At the derived from the RPA on the volume (on PBEsol's orbitals) level, Cs2CdF4 (space group I4/mmm) shows a density (RPA) of 5.13 g/cc.
At the r²SCAN level, LuCoGeH (space group P4/nmm) shows a volume of 13.0 Å^3/atom.
According to r2SCAN+rVV10, Ca2 Lu2 S5 (space group Amm2) (remark: the crystal is unstable) has a ΔE_rxn for S(s) loss of 2.21 eV per S atom.
According to HSE06+D3, ZnSc2Se4 spinel has an E_form of -1.65 eV per atom.